The reaction ZrCp(NMe2)3 → C11H22N3Zr* + H* (by C-H scission; ZrCp(NMe2)3 = (cyclopentadienyl)tris(dimethylamido)zirconium) at a full inhibitor layer of aniline (bound by aniline → C6H6N* + ½ H2; 2.0 per nm²), less one molecule per cell, on clean tungsten (110) surface (1.48 nm² of surface per supercell) was studied in r²SCAN+rVV10, where its q$_B$(reacting W, TS) from Bader charge analysis equals 0.20 e, its q$_B$(reacting C, TS) from Bader charge analysis equals 0.14 e and its q$_B$(reacting H, TS) from Bader charge analysis equals -0.12 e.